Calculated properties

Calculations on a neutral H interstitial in WTi2C2Si (P3m1) (48-atom cell, from the pure elements) with N12 (remark: doubtful: it includes the strain energy of another functional's geometry) yield a defect formation energy of 0.8 eV. With MACE-MPA-0 (machine-learned potential), we obtain for the V_O⁰ defect (next to 2 Sb) in Ba3YSb2O9 (P-3m1) (30-atom cell, from the pure elements) a defect formation energy of 3.1 eV. With rVV10, we obtain for a neutral S-on-Se antisite (site 3 of 4) in TaPt2S2Se4 (Cm) (27-atom cell, from the pure elements) a defect formation energy of -0.1 eV. With SevenNet-0 (machine-learned potential), we obtain for the Vac_Ti⁰ defect in TiV2Co9 (P4/mmm) (48-atom cell, from the pure elements) a defect formation energy of 2.7 eV. Calculations on a neutral O vacancy (4-fold site) in BaTa2O6 (P4/mmm) (36-atom cell, from the pure elements) with HSE06 hybrid DFT (remark: doubtful: it includes the strain energy of another functional's geometry) yield a defect formation energy of 6.7 eV. With r²SCAN+D3(BJ), we obtain for the V_Te⁰ defect in RbLiTe (P4/nmm) (48-atom cell, from the pure elements) a defect formation energy of 4.7 eV. Calculations on the V_P⁰ defect (site 2 of 4) in ordered AlP0.5As0.5 (P3m1) (64-atom cell, from the pure elements) with GGA-PBEsol yield a defect formation energy of 3.9 eV. Calculations on the In_Ga⁰ defect (site 2 of 3) in InGa2As3 (P-4m2) (24-atom cell, from the pure elements) with PET-OMat-S (machine-learned potential) yield a defect formation energy of 0.3 eV. Calculations on the V_Ba⁰ defect (12-fold site) in Ba5Bi3O (Fmmm) (36-atom cell, from the pure elements) with vdW-DF2 (remark: doubtful: it includes the strain energy of another functional's geometry) yield a defect formation energy of 2.5 eV. Calculations on the V_As⁰ defect in Sc5As3 (P6_3/mcm) (32-atom cell, As-rich) with MS1 (remark: doubtful: it includes the strain energy of another functional's geometry) yield a defect formation energy of 4.3 eV. Calculations on the V_Pb⁰ defect (next to 6 S) in ordered PbS0.75Se0.25 (R-3m) (32-atom cell, from the pure elements) with HSE06 hybrid DFT (remark: doubtful: it includes the strain energy of another functional's geometry) yield a defect formation energy of 2.7 eV. Calculations on the V_Si⁰ defect in PtPdSi (Pnma) (24-atom cell, from the pure elements) with PET-OMAD-S (machine-learned potential) yield a defect formation energy of 2.5 eV. With GGA-PBEsol, we obtain for the V_Se⁰ defect in MgZn2SSe2 (I-4m2) (54-atom cell, from the pure elements) a defect formation energy of 3.6 eV. Calculations on the V_Al⁰ defect in BaAg2AlSe4 (I222) (32-atom cell, from the pure elements) with HSE06 hybrid DFT (remark: doubtful: it includes the strain energy of another functional's geometry) yield a defect formation energy of 4.3 eV. Calculations on a neutral Y vacancy (next to 3 P and 3 Te) in Y8ZnP3Te4 (R-3m) (32-atom cell, from the pure elements) with PET-MAD-S 1.6 (machine-learned potential) yield a defect formation energy of 3.2 eV. With r²SCAN+SOC, we obtain for the H_i⁰ defect in Nb5Ge2Sb (I4/mcm) (32-atom cell, from the pure elements) (remark: doubtful: it includes the strain energy of another functional's geometry) a defect formation energy of -0.5 eV.